First-principles data

Formula  Space group  System  Method  Result
Ag1 Cu2 Se4 Ta1  P-42m, tetragonal  copper-on-silver antisite defect, in the growth environment that most promotes this defect  r2SCAN+rVV10 with HSE06 band edges  formation energy with Fermi level at valence band top (charge 0) 0.12 eV
B2 Mg1 O5 Sr1  P21/c, monoclinic  aluminum substituting for magnesium  r2SCAN with HSE06 band edges  emission width at 300 K (hole capture at charge -1) 1.11 eV
Cu2Zn0.25Fe0.75SiS4  Pmn21, orthorhombic  randomly substituted solid solution  r2SCAN meta-GGA  mean sizes of spin moments in atomic spheres (Fe) 3.21 μB
Sc2Te0.75S2.25  Fddd, orthorhombic  randomly substituted solid solution  r2SCAN+rVV10  volume 23.1 Å³/atom